Crystal & Symmetry & Case & Functional & Remark & Result & experimental value \\
\hline
BaGaON & Cmce & - & DFT-r2SCAN & - & formation energy from the elements -1.5 eV per atom & - \\
NbNi & Fd$\bar{3}$m & - & DFT-r2SCAN & - & formation energy from the elements -0.1 eV per atom & NbNi (phase not stated): formation enthalpy -45.2 kJ/mol \\
K2HgGeTe4 & I-42m & - & DFT-r2SCAN & - & formation energy from the elements -0.6 eV per atom & - \\
Na2Zn9Al8 & P63/mmc & - & DFT-r2SCAN & - & volume 17 Å3/atom & - \\
ZrTi & Pmmn & - & DFT-r2SCAN & the magnetic order is undecided & largest local moment 0.55 Bohr magnetons; volume magnetization μ$_{0M}$ 0.00 T; absolute DOS spin polarization at E$_F$ 0.00 %; energy of the lowest non-ferromagnetic order relative to the ferromagnetic state -3.2 meV per magnetic atom & - \\
CuTaO3 & C2/m & - & Meep, on r2SCAN+U with the gap of HSE06 & - & ER of the wire-grid polarizer (WGP) at 193 nm 37.3 dB; transmittance of the wire-grid polariser at a wavelength of 193 nm 24 % & - \\
CsGaBr$_4$ & Pnma & - & DFT-r2SCAN & - & ρ$_{calc}$ 3.71 g/cc; signed distance to the hull of all other phases (positive above) -124 meV atom⁻¹; cohesive energy 2.90 eV per atom & - \\
Cs$_2$In$_2$O$_3$ & Pnc2 & - & an optimally tuned hybrid with spin-orbit coupling & - & computed electronic band gap 2.9 eV & - \\
ScAlO$_3$ & C2/m & temperature: 300, grain: 1 & Boltzmann equation in r2SCAN & - & Tr(κ$_L$)/3 at 300 K from DFT (r2SCAN) and the Boltzmann transport equation 26.16 W m-1 K-1; lowest principal lattice thermal conductivity at 300 K from the phonon Boltzmann equation with r2SCAN force constants 17.26 W m-1 K-1; κ$_L$,max/κ$_L$,min at 300 K (r2SCAN, BTE) 2.15; mean fractional phonon linewidth at T = 300 K from r²SCAN Boltzmann transport calculations 0.90 %; relative coherence contribution to the lattice thermal conductivity at 300 K (BTE, r2SCAN) 1.00 %; κ$_l$,avg at T = 300 K and grain size d = 1 nm from r²SCAN Boltzmann transport calculations 1.60 W m-1 K-1 & - \\
Ga$_4$V$_2$O$_9$ & P$\bar{3}$c1 & - & r2SCAN+U & - & thermal-conductivity-weighted median phonon mean free path Λ$_{50}$ at 300 K (Boltzmann transport, r2SCAN with Hubbard U) 22.0 nm; r2SCAN+U BTE 4ph share of heat-carrying phonon scattering at T = 300 K 5.1 % & - \\
Y$_2$Sn$_2$O$_5$S$_2$ & I4/mmm & - & r2SCAN+rVV10 & - & formation energy from the elements -2.4 eV per atom & - \\
EuTa$_2$WS$_6$ & P6$_3$22 & temperature: 300 & Boltzmann equation in PET-OMat, on a structure that the potential relaxed and DFT didn't & - & coherence (tunnelling) conductivity normalised to total κ$_L$ at 300 K (BTE, MLIP force constants) 1.32 %; 4ph share of the total scattering rate of heat-carrying phonons at 300 K (phonon BTE with an ML potential) 9.1 %; phonon mean-free-path at a normalised accumulated thermal conductivity of 0.5 at 300 K (Peierls–Boltzmann equation, ML interatomic potential) 43.2 nm; a-axis lattice thermal conductivity at 300 K (BTE, machine-learned potential) 8.73 W m-1 K-1; lattice thermal conductivity along the b axis at 300 K from the Boltzmann transport equation with a machine-learning potential 8.73 W m-1 K-1; κ$_L$ along c at 300 K (MLIP-BTE) 2.19 W m-1 K-1 & - \\